At the r2SCAN level, monoclinic calcium copper silicide CaCuSi₂ [P2₁/m, monoclinic] shows a Ca 3d partial density of states at the Fermi level per eV per Ca atom of 0.19, a Cu 3d partial density of states at the Fermi level per eV per Cu atom of 0.066 and a Si 3p partial density of states at the Fermi level per eV per Si atom of 0.20.
According to HSE06, orthorhombic barium calcium zirconium oxide BaCaZr₂O₆ [Imm2, orthorhombic] has a calculated minimum vertical gap between the valence and conduction bands of 5.31 eV and a calculated electronic band gap E_g with SOC included of 5.24 eV.
According to r2SCAN, monoclinic Mn₂AgAu₈ intermetallic [C2/m, monoclinic] has a magnitude of the Mn spin magnetic moment with spin-orbit coupling of 4.26 μ_B.
At the r2SCAN+rVV10 level, triclinic thallium lead zinc bromide Tl₂PbZnBr₆ [P1, triclinic] shows an average net Bader charge per Tl atom of 0.71 e, an average net Bader charge per Pb atom of 1.17 e, an average net Bader charge per Zn atom of 1.02 e and an average net Bader charge per Br atom of -0.60 e.
At the r2SCAN level, Ti2V4Si3C3 [C2/c] shows a DOS at the Fermi level of 0.53 per eV per atom.
According to r2SCAN, Ta3Nb2Pt [P4/mmm] has a heat of formation of -0.24 eV atom⁻¹.
At the r2SCAN level, tetragonal ScMg₁₄In intermetallic [P4/mmm, tetragonal] shows a heat of formation of 0.00 eV atom⁻¹.
According to r2SCAN, tetragonal Cu₃In intermetallic [I4/mmm, tetragonal] has a ρ × λ (worst axis) of 7.74 ×10⁻¹⁶ Ω m².
According to r2SCAN, ZrNbAu2Ge4 [P4mm] has a ⟨V_Bader⟩(Zr) of 14.4 Å³, a ⟨V_Bader⟩(Nb) of 15.3 Å³, a ⟨V_Bader⟩(Au) of 18.6 Å³ and a ⟨V_Bader⟩(Ge) of 18.5 Å³.
At the r2SCAN level, orthorhombic La₂NiPtZn₄ intermetallic [Amm2, orthorhombic] shows an elastic stiffness constant C44 of 23.3 GPa, an elastic stiffness constant C55 of 33.3 GPa and an elastic stiffness constant C66 of 60.7 GPa.
According to r2SCAN, tetragonal Sc₂ZnIn intermetallic [P4/mmm, tetragonal] has a number of electrons in occupied 3d states per Sc atom of 2.0, a Sc 3d-band center vs. E_F (occupied states) of -1.58 eV, a number of electrons in occupied 3d states per Zn atom of 9.9, a Zn 3d-band center vs. E_F (occupied states) of -7.23 eV, a number of electrons in occupied 5s states per In atom of 1.2 and an In 5s-band center vs. E_F (occupied states) of -6.16 eV.
At the r2SCAN with spin–orbit coupling level, rhombohedral BiAsTeSe₂ [R3m, rhombohedral] shows a valence-band spin-splitting energy of 56 meV, a coefficient α of the SOC-induced valence-band spin splitting of 2.0 eV Å, a conduction-band spin splitting Δ_c of 14 meV and a spin-splitting parameter α of the conduction band of 1.1 eV Å.